Calculated properties

Compound, Space group, System, Method, Ionization potential [eV]
Cd3SSeTe, Imm2, "(100) slab, 4.4 Å film", PBE0@PBE, 6.28